Calculations on triclinic TcZn15Sn16As24N8 in P1 with hybrid DFT (HSE06) yield a calculated band-gap energy of 0.0 eV.

Calculations on LiSr3RuO6 in R-3c with DFT (r2SCAN) yield a net magnetization of 0.0 μB/atom.

Calculations on the (10-11) surface of ZnAl10O16 in R3m with DFT (r2SCAN) (remark: may be polar) yield a specific surface energy of 1.8 J m⁻².

Calculations on Zn on Ga's site in hexagonal Ga2S3 in P61 with r2SCAN, against HSE06's band edges yield a deepest defect level measured from the nearest band edge of 0.86 eV and an acceptor transition level of the dopant relative to the valence-band maximum of 0.86 eV.